First-principles data

zinc-blende boron nitride, nitrogen–boron divacancy (V_N–V_B), charge +1, spin 1/2, about Cs symmetry, nucleus: N with 4 B at 1.56 to 1.59 Å, 2.45 Å from the atom with the most spin; hybrid DFT (HSE06); smallest-magnitude principal value of the ¹⁴N hyperfine tensor 4.68 MHz; nitrogen-14 hyperfine interaction tensor eigenvalue with the middle absolute value 4.77 MHz; largest-magnitude principal value of the ¹⁴N hyperfine tensor 11.8 MHz; part of the ¹⁴N hyperfine constant a_iso due to core-electron spin polarization -2.15 MHz
beta-silicon nitride (space group No. 176), Ti at an interstitial site (Ti_i), charge +2, spin 1, about S6 symmetry, nucleus: N with 3 Si at 1.73 to 1.75 Å, 3.25 Å from the atom with the most spin, mean of 6 alike; hybrid DFT (HSE06); smallest-magnitude principal value of the ¹⁴N hyperfine tensor 0.33 MHz; nitrogen-14 hyperfine interaction tensor eigenvalue with the middle absolute value 0.34 MHz; largest-magnitude principal value of the ¹⁴N hyperfine tensor 1.29 MHz; part of the ¹⁴N hyperfine constant a_iso due to core-electron spin polarization -0.15 MHz
wurtzite AlN (space group P63mc), C on N's site next to interstitial H, charge -1, spin 1/2, about Cs symmetry, nucleus: N with 4 Al at 1.87 to 1.90 Å, 2.62 Å from the atom with the most spin; hybrid DFT (HSE06) (remark: this charge is never the stable one); smallest-magnitude principal value of the ¹⁴N hyperfine tensor 6.53 MHz; nitrogen-14 hyperfine interaction tensor eigenvalue with the middle absolute value 6.57 MHz; largest-magnitude principal value of the ¹⁴N hyperfine tensor 11.4 MHz; part of the ¹⁴N hyperfine constant a_iso due to core-electron spin polarization -1.30 MHz
wurtzite gallium nitride, nitrogen–gallium divacancy (V_N–V_Ga), charge +2, spin 1, about Cs symmetry, nucleus: N with 3 Ga at 1.87 to 1.89 Å, 3.39 Å from the atom with the most spin; hybrid DFT (HSE06); smallest-magnitude principal value of the ¹⁴N hyperfine tensor 7.19 MHz; nitrogen-14 hyperfine interaction tensor eigenvalue with the middle absolute value 7.64 MHz; largest-magnitude principal value of the ¹⁴N hyperfine tensor 17.8 MHz; part of the ¹⁴N hyperfine constant a_iso due to core-electron spin polarization -3.62 MHz
alpha-quartz silica, N–N complex (N_O–N_O), charge -1, spin 1/2, about C1 symmetry, nucleus: N with 2 Si at 1.67 Å, part of the defect and with the most spin; hybrid DFT (HSE06) (remark: HSE06, which gave the structure, may spread the hole too far); smallest-magnitude principal value of the ¹⁴N hyperfine tensor -10.5 MHz; nitrogen-14 hyperfine interaction tensor eigenvalue with the middle absolute value -11.3 MHz; largest-magnitude principal value of the ¹⁴N hyperfine tensor 74.6 MHz; part of the ¹⁴N hyperfine constant a_iso due to core-electron spin polarization -28.2 MHz
Si2N2O (space group Cmc21), O on N's site, charge -2, spin 1/2, about C1 symmetry, nucleus: N with 3 Si at 1.71 to 1.82 Å, 1.82 Å from the atom with the most spin; hybrid DFT (HSE06) (remark: this charge is never the stable one); smallest-magnitude principal value of the ¹⁴N hyperfine tensor 34.4 MHz; nitrogen-14 hyperfine interaction tensor eigenvalue with the middle absolute value 34.9 MHz; largest-magnitude principal value of the ¹⁴N hyperfine tensor 40.4 MHz; part of the ¹⁴N hyperfine constant a_iso due to core-electron spin polarization -0.99 MHz
4H-silicon carbide, N–P complex (N_i–P_Si), 4H polytype, charge +1, spin 1/2, on the quasi-cubic site of Si, about C1 symmetry, nucleus: N with 1 C at 1.36 Å and 2 Si at 1.70 to 1.72 Å, part of the defect, 1.36 Å from the atom with the most spin; hybrid DFT (HSE06); smallest-magnitude principal value of the ¹⁴N hyperfine tensor -7.03 MHz; nitrogen-14 hyperfine interaction tensor eigenvalue with the middle absolute value -7.37 MHz; largest-magnitude principal value of the ¹⁴N hyperfine tensor 7.40 MHz; part of the ¹⁴N hyperfine constant a_iso due to core-electron spin polarization -3.78 MHz
monoclinic ZrO2 (space group P21/c), interstitial N, charge -2, spin 1/2, about C1 symmetry, nucleus: N with 3 Zr at 2.12 to 2.18 Å and 2 O at 2.20 to 2.42 Å, part of the defect and with the most spin; hybrid DFT (HSE06) (remark: this charge is never the stable one); smallest-magnitude principal value of the ¹⁴N hyperfine tensor -13.8 MHz; nitrogen-14 hyperfine interaction tensor eigenvalue with the middle absolute value -14.7 MHz; largest-magnitude principal value of the ¹⁴N hyperfine tensor 89.4 MHz; part of the ¹⁴N hyperfine constant a_iso due to core-electron spin polarization -36.2 MHz
sapphire (alumina), H–N complex (H_i–N_O), charge -1, spin 1/2, about C1 symmetry, nucleus: N with 4 Al at 1.82 to 1.89 Å, part of the defect, 3.55 Å from the atom with the most spin; hybrid DFT (HSE06) (remark: this charge is never the stable one); smallest-magnitude principal value of the ¹⁴N hyperfine tensor 0.06 MHz; nitrogen-14 hyperfine interaction tensor eigenvalue with the middle absolute value -0.20 MHz; largest-magnitude principal value of the ¹⁴N hyperfine tensor -0.22 MHz; part of the ¹⁴N hyperfine constant a_iso due to core-electron spin polarization 0.03 MHz
monoclinic IGZO (space group No. 10), Si–N complex (Si_Ga–N_O), Ga and Zn ordered in rows, charge +1, spin 1/2, on the O site with 2 Ga and 2 Zn at a mean 2.03 Å, about C1 symmetry, nucleus: N with 1 Si at 1.76 Å, 1 Ga at 1.99 Å and 1 Zn at 2.04 Å, part of the defect and with the most spin; hybrid DFT (HSE06); smallest-magnitude principal value of the ¹⁴N hyperfine tensor -5.45 MHz; nitrogen-14 hyperfine interaction tensor eigenvalue with the middle absolute value -6.26 MHz; largest-magnitude principal value of the ¹⁴N hyperfine tensor 112 MHz; part of the ¹⁴N hyperfine constant a_iso due to core-electron spin polarization -39.7 MHz